single chromium adatom at an A-type step, with its square microfacet, on Al(111)
functional: r2SCAN+rVV10
d(Al)_min at the bottom of the step: 2.65 Å
magnitude of the Hirshfeld spin moment at the step's foot: 4.18 μB

the gas-phase dissociative ionization e⁻ + CoCp(CO)(thf) → CoCp(thf) + CO⁺ + 2 e⁻, thf: tetrahydrofuran
functional: r2SCAN-D4//ωB97X-D3(BJ)
remark: not checked against measurements; the double hybrid and the other functionals disagree; a ground state's spin is unsure
thermochemical onset at 0 K: 15.68 eV

the aqueous oxidation of the Ge-Ge bond of Ge(OGeH3)2(GeH3)-GeH3 (a cluster model of germanium under its native oxide) by H2O2, 3 further explicit waters, etchant at 1 mol/L, an alternative to the lowest path found, multistep oxidation
functional: ωB97M-V/C-PCM//B3LYP-D4
remark: this method missed its lab check; probably too high, as this functional overestimates saddles with a long O-O bond; ωB97M-V's barriers for Ge and SiGe are far above those from measured etch rates
Gibbs free energy of activation ΔG‡ at 25 °C for the greatest climb from the reactants or any previously reached minimum: 140.0 kJ/mol

GaAl7N8 (Cm), Ag on Al's site, an ordered alloy, on the 2a site with 4 N neighbours at a mean 1.90 Å
functional: r2SCAN with HSE06 band edges
remark: a further charge may be stable
q_max (stable charge states): 1 e
lowest charge state that is stable: -2 e

adsorbed C2H5 on Mo(110) with preadsorbed (CH3)3CN at 2.9 per nm², 1.75 nm² of surface per periodic cell
functional: RPBE//rev-vdW-DF2
remark: the same calculation in rev-vdW-DF2 missed its lab check on clean surfaces
formation energy relative to CH4(g) and H2(g): 2.09 eV

bare Co(0001), ordered monolayer of the thiol C11H22S (R-SH → RS* + ½ H2, R = undec-10-enyl), 4.76 molecules per nm², 1 per cell
functional: optB88-vdW on rev-vdW-DF2 geometries
remark: not checked against measurements
energy of reaction per attached molecule starting from the unfunctionalised substrate and the gas (negative if downhill): -2.82 eV

reduced-density amorphous InGaZnO4 (ρ = 5.53 g cm⁻³), In atom (with a share of the trapped electrons; neighbours O at 2.11, 2.13, 2.38 and 2.56 Å; nearest metal In at 2.81 Å; 1.45 Å from the defect) at an O vacancy with one H 2.2 Å away (charge -1; as H on metal; the missing O was bonded to 2 In and 1 Ga; the metals nearest to the vacant site are In at 1.4 Å, In at 1.9 Å, Ga at 2.9 Å, Zn at 3.0 Å and Ga at 3.1 Å)
functional: r2SCAN meta-GGA
remark: not checked against measurements; a learned potential made the glass; it may ionize in a larger cell; metals trap two of the electrons, and in HSE06 such forms are almost never as stable as charge +1; without the cell's charged background, about 0.2 eV higher per unit of positive charge; with the core hole its sign may differ
In 1s BE shift (initial state only) vs. mean In BE of the defect-free film: -0.03 eV
initial-state contribution to the In 1s binding energy shift, referenced to the same atom with no defect present: 0.15 eV

a-InGaO (In:Ga = 2:1), In atom (bonded to 6 O; to 5 O without the defect; 2.84 Å from the defect) at two interstitial H from a split H2 (charge 0; as one H on metal and a hydroxyl; the metals nearest to either H are In at 1.8 Å, Ga at 2.6 Å, In at 2.7 Å, In at 2.7 Å and In at 2.8 Å)
functional: r2SCAN meta-GGA
remark: not checked against measurements; a learned potential made the glass; with the core hole its sign may differ
In 1s BE shift (initial state only) vs. mean In BE of the defect-free film: 0.03 eV
initial-state contribution to the In 1s binding energy shift, referenced to the same atom with no defect present: 0.00 eV

O vacancy with 2 N in place of 2 O beside it near the interface of amorphous Al2O3 on bixbyite In2O3(001), 0.0 Å from interface 1, on the bixbyite In2O3 side
functional: HISS
remark: one site in one model; involves a charge at which two N have bonded as N2 or its anion; includes a wider rearrangement of the stack; the same calculation in HSE06 missed its lab check
+6/+4 transition level above the VBM of bixbyite In2O3: 1.68 eV

the reaction Ir(CH2CHCH2)* → Ir(CH2CHCH)* + H* on Si-terminated IrSi(011) (axes b < a < c) precovered with 2.5 Cl per nm², 1.57 nm² cell
functional: harmonic transition-state theory on RPBE//rev-vdW-DF2
remark: the barrier may be too low, as DFT didn't follow the whole path
200 °C forward rate constant, log10(k/s⁻¹): -4.9
300 °C forward rate constant, log10(k/s⁻¹): -1.7
400 °C forward rate constant, log10(k/s⁻¹): 0.7
log10(k_rev/s⁻¹) at 300 °C, per site at unit coverages: 5.6

ordered Hf0.5Zr0.5O2 (Pc, No. 7), complex formed by a F dopant on an O site and a Ga dopant on a Hf site, polar orthorhombic phase, Hf and Zr in alternate (001) planes, charge -1, spin 1/2, on the O site with 2 Hf and 1 Zr at a mean 2.11 Å, about C1 symmetry, nucleus: Hf with 7 O at 2.04 to 2.26 Å, 3.5 Å from the atom with the most spin
functional: DD-PBE0 on HSE06 geometries
remark: this charge is never the stable one
net spin within the atom's Voronoi cell: 0.006 electrons

ordered Mg0.75Cd0.25Te (P-43m, No. 215), vanadium dopant on a Mg site, ordered phase of the alloy
functional: r2SCAN+rVV10
unpaired electron number in the q = +1 state: 2
unpaired electron number in the q = 0 state: 3
m_loc(V), q = +1, PAW-sphere projection: 2.04 μB
m_loc(V), q = 0, PAW-sphere projection: 2.58 μB

bare tetragonal SrTiO3(001), TiO2-ended, ordered monolayer of the phosphonic acid C18H39O3P (R-PO(OH)2 → RPO3H* + H*, R = octadecyl, H* on a surface anion), molecular coverage 2.2 nm⁻², 2 per periodic cell
functional: optB88-vdW on rev-vdW-DF2 geometries
remark: not checked against measurements
energy of reaction per attached molecule starting from the unfunctionalised substrate and the gas (negative if downhill): -4.99 eV

monoclinic ZrO2 (P21/c), Fe on Zr's site, charge -2, spin 2, about C1 symmetry, nucleus: O with 3 Zr at 2.11 to 2.21 Å and 1 Fe at 2.24 Å, 2.24 Å from the atom with the most spin, mean of 2 alike
functional: DD-PBE0 on HSE06 geometries
isotropic ¹⁷O hyperfine constant A_iso: -7.12 MHz
¹⁷O anisotropic HFCC A_aniso (A∥ = A_iso + 2A_aniso): -1.31 MHz
¹⁷O quadrupolar coupling constant C_Q: -0.70 MHz
net spin within the atom's Voronoi cell: 0.027 electrons

hydrogen-covered diamond (001) with 2×1 periodicity, reaction SiH3(g) + H* → SiH4(g) (abstraction by a radical) at a surface C atom, cell cross-section 1.01 nm² parallel to the surface
functional: ωB97M-V//r2SCAN+rVV10 with a CCSD(T) cluster correction
remark: not checked against measurements
reactant adsorption energy (negative if bound): -0.19 eV
E_rxn (separated products vs. separated reactants): 0.68 eV
reaction energy ΔE, separated reactants → adsorbed products (before desorption): 0.41 eV
desorption energy of the gas-phase product: 0.27 eV

C on O's site with added H near the interface of amorphous Al2O3 on amorphous InGaZnO4, 6.3 Å into the amorphous InGaZnO4 from interface 2
functional: r2SCAN meta-GGA
remark: one site in one model; one charge is only metastable; the glass itself may hold the carrier; the passivant doesn't stay bonded at the defect; the defect moves or rebonds away from this site; includes a wider rearrangement of the stack; an unsure charge correction; its depth differs with its charge; the same calculation in HSE06 missed its lab check
(+7/+1) charge transition level above the a-InGaZnO4 VBM: 2.45 eV

V_O–F pair near the monoclinic HfO2(001)/amorphous SiO2 heterointerface, within monoclinic HfO2, 0.7 Å away from interface no. 1
functional: r2SCAN meta-GGA
remark: one site in one model; not checked against measurements
binding energy (positive if bound) relative to interstitial F 3.4 Å into the monoclinic HfO2 (Fermi level at the VBM of monoclinic HfO2): 3.43 eV
binding energy (positive if bound) relative to interstitial F 3.4 Å into the monoclinic HfO2 (Fermi level at mid-gap of monoclinic HfO2): 3.43 eV

Br adsorbed on clean Ir(100), coverage 13.6 nm⁻², reaction HBr(g) → Br(surface) + 1/2 H2(g), simulation cell with a 1.18 nm² cross-section parallel to the surface
functional: rev-vdW-DF2//r2SCAN+rVV10
remark: r2SCAN+rVV10 missed its lab check; a rebuilt layer, which a real surface needn't reach
cumulative average reaction energy up to this coverage, starting from zero: -0.71 eV

GaSb-I, Ba dopant on a Ga site
functional: HSE06 hybrid DFT
remark: not checked against measurements
q_max (stable charge states): 1 e
lowest charge state that is stable: -1 e

amorphous In-Ga-Zn-O (In:Ga:Zn = 5:1:6), O atom (bonded to 1 In and 2 Zn; 3.06 Å from the defect) at an O vacancy with one H 2.7 Å away (charge -1; as H on metal; the missing O was bonded to 1 In, 1 Ga and 1 Zn; the metals nearest to the vacant site are Ga at 1.6 Å, Zn at 1.7 Å, In at 2.3 Å, Zn at 3.2 Å and Zn at 3.7 Å)
functional: HSE06 on r2SCAN geometries
remark: such values missed their lab check; a learned potential made the glass; it may ionize in a larger cell; metals trap two of the electrons, and in HSE06 such forms are almost never as stable as charge +1
¹⁷O quadrupolar coupling constant C_Q: -2.86 MHz

anatase TiO2:Be,Sb (1 Be and 2 Sb at Ti sites, 16-formula-unit cell), relaxed to zero stress, lowest-energy configuration sampled, SG P1, axes as in ideal anatase, a ≤ b
functional: PBEsol on r2SCAN+rVV10 geometries
remark: not checked against measurements
mean Born dynamical charge of beryllium in the a direction: 2.46 e
avg. Be Born effective charge (BEC, bb component): 2.12 e
avg. Be Born effective charge (BEC, cc component): 2.20 e
mean Born dynamical charge of oxygen in the a direction: -2.90 e
avg. O Born effective charge (BEC, bb component): -2.87 e
avg. O Born effective charge (BEC, cc component): -2.60 e

amorphous Ga-Zn oxide (Ga:Zn = 2:1), Ga atom (neighbours O at 1.83, 1.83, 1.85 and 1.89 Å; nearest metal Ga at 2.85 Å; 3.35 Å from the defect) at interstitial H (charge +1; as a hydroxyl; nearest metals Zn at 2.4 Å, Ga at 2.5 Å, Ga at 2.8 Å, Ga at 2.8 Å and Ga at 2.9 Å)
functional: r2SCAN meta-GGA
remark: not checked against measurements; a learned potential made the glass; includes a lasting rearrangement of the glass; without the cell's charged background, about 0.2 eV higher per unit of positive charge; with the core hole its sign may differ
Ga 1s BE shift (initial state only) vs. mean Ga BE of the defect-free film: 0.30 eV
initial-state contribution to the Ga 1s binding energy shift, referenced to the same atom with no defect present: 0.35 eV

rupture of the Hf–N bond of Hf(OH)3-NH2 (a molecular model of the oxidised surface of hafnium nitride) by the OH⁻ anion in water, hydrolysis reaction, 3 additional explicit waters, etchant concentration 1 mol/L
functional: ωB97M-V/SMD//B3LYP-D4
remark: this method missed its lab check; includes the metal's uptake of water; the metal may hold too few waters
reactant-complex free energy at 25 °C, referenced to the free reactants: -149.6 kJ/mol
free energy change from the separate reactants to the Hf-N bond-breaking transition state at 25 °C: -102.6 kJ/mol
G_rel of the product complex (25 °C, reference: infinitely separated reactants): -135.1 kJ/mol

amorphous In-Ga-Zn-O (In:Ga:Zn = 4:1:1), O atom (bonded to 3 In; 3.23 Å from the defect) at an O vacancy (charge 0; the missing O was bonded to 4 In; nearest metals In at 1.8 Å, In at 2.0 Å, In at 2.4 Å, In at 2.7 Å and In at 3.6 Å)
functional: r2SCAN meta-GGA
remark: such values missed their lab check; a learned potential made the glass; it may ionize in a larger cell
¹⁷O quadrupolar coupling constant C_Q: 4.28 MHz
quadrupolar asymmetry parameter η_Q: 0.51

the reaction Rh(acac)(CO)2* → Rh(CH3C(O)CHC(CH2)O)(CO)2* + H* on Rh(211) precovered with 4.5 Si per nm², 1.78 nm² cell, acac: acetylacetonate
functional: rev-vdW-DF2
remark: this method missed its lab check on clean surfaces' barriers
E_TS − E_IS, with the adsorbed reactant as initial state: 0.63 eV
E_TS relative to the gas-phase reactant: -2.95 eV
coverage-induced shift of the transition-state energy from its clean-surface value, both relative to the gas phase: 0.65 eV

interstitial F in the subsurface region of the Si-terminated h-MoSi2(10-11) surface, 1.4 F atoms/nm², lowest-energy site within 2.15 Å below the surface
functional: r2SCAN+rVV10 on rescaled rev-vdW-DF2 geometries
remark: the same calculation in rev-vdW-DF2 missed its lab check on pure metals
reaction energy for HF(g) → F(absorbed) + ½ H2(g) (negative if exothermic): 3.31 eV
E_rel with respect to F_ads: 4.65 eV

gaseous SiH3Cl, name: chlorosilane
functional: binary-encounter-Bethe (BEB) theory on G0W0 levels//ωB97X-D3(BJ)
remark: not checked against measurements
total electron-impact ionization cross section at 100 eV: 7.33 Å²
total electron-impact ionization cross section at 200 eV: 5.51 Å²
total electron-impact ionization cross section at 500 eV: 3.09 Å²
total electron-impact ionization cross section at 1000 eV: 1.83 Å²

CuAu-I ordered In0.5Ga0.5As, Ta dopant on a Ga site, net magnetization 0 μB (q = +2), 1 μB (q = +1)
functional: HSE06 + one-dimensional multiphonon theory
remark: other routes probably dominate; such values missed their lab check badly, and real capture can be far faster
σ_n (direct multiphonon, 300 K, q = +2): 3.5e-18 cm²
σ_n (direct multiphonon, 150 K, q = +2): 2.2e-19 cm²
σ_n (direct multiphonon, 450 K, q = +2): 1.9e-17 cm²
electron trapping coefficient at 300 K via direct multiphonon emission, trap charge state +2 prior to capture: 2.1e-10 cm³/s
E_a of the electron capture cross section around 300 K, defect initially in charge state +2: 0.11 eV
hole-capture cross section of the +1 charge state at 300 K, direct multiphonon process: 9.1e-20 cm²

cubic Y2O3 (Ia-3), Sb on Y's site, in its lowest form at each charge
functional: r2SCAN meta-GGA
remark: not checked against measurements
relaxation volume for q = -2, E_F at the VBM: 14.3 Å³
ΔV_rel (q = -2, E_F = E_C): 5.6 Å³
lowest (most negative or least positive) strain derivative of the formation energy among defect orientations, (001) biaxial tension, charge state -2, Fermi level at the valence band maximum: -149 meV/%
(dE_f/dε_∥)_max over orientations, (001) biaxial strain, tension positive, q = -2, E_F = E_VBM: -116 meV/%
rate of change of the formation energy with uniaxial-stress tensile strain along [110], q = -2, Fermi energy at the valence band edge, lowest value over orientations: -69 meV/%
maximum strain derivative of the defect formation energy over orientations, uniaxial tension along [110], charge state -2, Fermi level at the VBM: -23 meV/%

single-layer NbOI2 with the NbOI2 structure, at -2% strain along the halogen-bridged axis with the other axis held, in a form with the cell's two metals shifted opposite ways, on the polar form's lattice
functional: r2SCAN meta-GGA
remark: not checked against measurements
ΔE relative to the polar phase: 5.57 meV per 8-atom cell

a-InZnO (In:Zn = 1:2), O atom (bonded to 2 In and 2 Zn at 1.94 to 2.23 Å), non-defective cell, melt-quench realization 4
functional: r2SCAN with semicore states
remark: such values missed their lab check; a learned potential made the glass; the sign means little, as η is near 1
¹⁷O quadrupolar coupling constant C_Q: 1.90 MHz

wurtzite ZnO (P63mc, No. 186), complex formed by an Ag dopant on a Zn site and a S dopant on an O site, charge 0, spin 1/2, about C3v symmetry, nucleus: O with 3 Zn at 1.93 to 1.95 Å and 1 Ag at 2.19 Å, 2.19 Å from the atom with the most spin, mean of 3 alike
functional: PBEsol on HSE06 geometries
isotropic ¹⁷O hyperfine constant A_iso: -10.7 MHz
¹⁷O anisotropic HFCC A_aniso (A∥ = A_iso + 2A_aniso): -12.5 MHz
¹⁷O quadrupolar coupling constant C_Q: 0.77 MHz
net spin within the atom's Voronoi cell: 0.077 electrons